DFT results

[Ru(C2H2N3)(H2O)5]⁺ in aqueous solution, octahedral, singlet, ligand bound by 1 ring N; ligand, in any protonation state: 1,2,4-triazole | ωB97M-V/SMD//B3LYP-D4 with no outer waters | HOMO energy: -7.845 eV | LUMO energy (may be a diffuse state): 0.486 eV | continuum solvation energy: -362.2 kJ/mol | dipole moment (about the center of mass): 13.73 D
[Sn(HO2)(OH)3(H2O)2] dissolved in water, octahedral, singlet, ligand bound by 1 O, protonated at O; ligand, in any protonation state: peroxide | ωB97M-V/SMD//B3LYP-D4 with no outer waters | HOMO energy: -10.111 eV | LUMO energy (may be a diffuse state): 0.241 eV | continuum solvation energy: -176.2 kJ/mol | dipole moment: 11.51 D
[Fe(C3H4N2)(H2O)5]³⁺ in aqueous solution, octahedral, sextet, ligand bound by 1 ring N, protonated at ring N; ligand, in any protonation state: pyrazole | ωB97M-V/SMD//B3LYP-D4 with no outer waters | HOMO energy: -10.314 eV | LUMO energy (may be a diffuse state): -2.690 eV | continuum solvation energy: -1791.5 kJ/mol | dipole moment (about the center of mass): 12.95 D
[Sn(OH)3]⁻(aq), three-coordinate pyramidal, singlet | ωB97M-V/SMD//B3LYP-D4 with no outer waters | HOMO energy: -8.161 eV | LUMO energy (may be a diffuse state): 1.052 eV | continuum solvation energy: -316.3 kJ/mol | dipole moment (about the center of mass): 9.01 D
aqueous [VCl5(H2O)], octahedral, singlet | ωB97M-V/SMD//B3LYP-D4 with no outer waters | HOMO energy: -10.602 eV | LUMO energy (may be a diffuse state): -3.464 eV | continuum solvation energy: -34.5 kJ/mol | dipole moment: 4.48 D
aqueous [MoO3(C2H4O2)]²⁻, distorted trigonal bipyramidal, singlet, ligand bound by 2 alcohol O; ligand, in any protonation state: ethylene glycol | ωB97M-V/SMD//B3LYP-D4 with no outer waters | HOMO energy: -8.988 eV | LUMO energy (may be a diffuse state): 1.121 eV | continuum solvation energy: -902.5 kJ/mol | dipole moment (about the center of mass): 7.56 D
aqueous-phase [Ni(C5H5N)(H2O)5]2+, octahedral, triplet, ligand bound by 1 ring N; ligand, in any protonation state: pyridine | ωB97M-V/SMD//B3LYP-D4 with no outer waters | HOMO energy: -10.031 eV | LUMO energy (may be a diffuse state): 0.439 eV | continuum solvation energy: -819.4 kJ/mol | dipole moment (about the center of mass): 4.56 D
[In(C2H3N3)2(H2O)4]³⁺ in aqueous solution, octahedral, singlet, ligand bound by 2 ring N, protonated at ring N ×2; ligand, in any protonation state: 1,2,4-triazole | ωB97M-V/SMD//B3LYP-D4 with no outer waters | HOMO energy: -11.041 eV | LUMO energy (may be a diffuse state): 0.119 eV | continuum solvation energy: -1590.6 kJ/mol | dipole moment (about the center of mass): 3.57 D